1T-PdSe2 (P-3m1), -1% axial strain in the [0001] direction by r2SCAN → mean transverse strain 0.163 %
rhombohedral Al5AsSb4 (R3m), +1% axial strain in the [1-100] direction by HSE06 → mean transverse strain -0.239 %
AgInSe2 (R-3m), +0.75% uniaxial strain along [1-100] by r2SCAN → mean transverse strain -0.236 %
tetragonal CuGaMg2Se4 (I-42m), +0.8% axial strain in the [110] direction by r2SCAN → mean transverse strain -0.242 %
trigonal GeSi9Sn2 (P3m1), -1.2% axial strain in the [0001] direction by r2SCAN → mean transverse strain 0.187 %
KAsF6 (R-3), -1.5% uniaxial strain along [0001] by r2SCAN → mean transverse strain 0.229 %
tetragonal BMgN2Na (I-4m2), -1.5% axial strain in the [001] direction by r2SCAN → mean transverse strain 0.532 %
tetragonal AuPdSi2Sr (I-4m2), -1.2% axial strain in the [110] direction by r2SCAN → mean transverse strain 0.413 %
K2NiF4-type Ca2O4Si (I4/mmm), +2.4% axial strain in the [110] direction by r2SCAN → mean transverse strain -0.405 %
trigonal Br6LiRb2Rh (P-3m1), +1% axial strain in the [11-20] direction by r2SCAN → mean transverse strain -0.204 %
Sn2PtS3Se3 (P3m1), -1.2% uniaxial strain along [0001] by r2SCAN+D3(BJ) → mean transverse strain 0.112 %
trigonal LiSe2Zr (P-3m1), -1.5% axial strain in the [0001] direction by r2SCAN → mean transverse strain 0.250 %
tetragonal CsI2Li (P4/nmm), -3% axial strain in the [001] direction by r2SCAN → mean transverse strain 0.324 %
trigonal As2Mg2Sr (P-3m1), +1.5% axial strain in the [0001] direction by PBEsol → mean transverse strain -0.286 %
wurtzite SZn (P6_3mc), +1.5% axial strain in the [1-100] direction by r2SCAN → mean transverse strain -0.426 %
Cs2Bi2O5 (P1), -2.25% uniaxial strain along [100] by PBEsol → mean transverse strain 1.297 %
rhombohedral CGe3 (R3m), -0.75% axial strain in the [11-20] direction by r2SCAN → mean transverse strain 0.168 %
tetragonal Al3As2InP2 (P-4m2), +1% axial strain in the [110] direction by r2SCAN → mean transverse strain -0.329 %
tetragonal Ag2RuSc3 (P4/mmm), -1% axial strain in the [001] direction by r2SCAN → mean transverse strain 0.299 %
Cs2PbCl2At2 (I4/mmm), -1% uniaxial strain along [110] by r2SCAN → mean transverse strain 0.282 %
hexagonal-diamond Ge (P63/mmc), +2% uniaxial strain along [1-100] by r2SCAN → mean transverse strain -0.314 %
La4Mg3Ga (R-3m), +1.5% uniaxial strain along [1-100] by r2SCAN → mean transverse strain -0.377 %
alpha-quartz GeO2 (P3121), -0.8% uniaxial strain along [1-100] by r2SCAN → mean transverse strain 0.185 %
trigonal Li2Nb2SSe3 (P3m1), -3% axial strain in the [11-20] direction by HSE06 → mean transverse strain 0.665 %